compound	case	method	remark	mean Ni-O bond length between added atoms and the substrate [Å]	mean Si-O bond length between added atoms and the substrate [Å]
C1 (fluorite) NiSi2(111) with Si termination and O coverage of 4.0 × 10¹⁴ atoms cm⁻² (randomly deposited, annealed)	mean of 2 samples, cut with its top layer 0.78 Å above the next (Ni) layer, 151 Å² surface cell	r2SCAN	-	1.98	1.67
Si-terminated MnP-type NiSi(001) with 15.6 O atoms per nm², deposited at random and annealed	mean of 2 samples, cut with its top layer 0.59 Å above the next (Ni) layer, 103 Å² surface cell	r2SCAN	the bare face reconstructs in this cell	1.99	1.65